{"compound": "GaAs:Zn (N_Zn = 10^17 cm⁻³, T_growth = 875 °C, anion share = 0.5)", "method": "VASP (PBEsol with hybrid band edges)", "log10 p (cm^-3)": 16.98, "log10 of the number of compensating elementary charges per cm³": 14.54, "common logarithm of the solubility per cubic centimeter": 20.06, "chemical-potential supersaturation [eV]": -1.36}
{"compound": "Au3P2", "space_group": "R-3m, no. 166", "system": "compare: mixture", "method": "PBEsol", "volume V from the PBE functional revised for solids (PBEsol) [Å^3/atom]": 19.11, "PBEsol formation energy [eV per atom]": -0.087}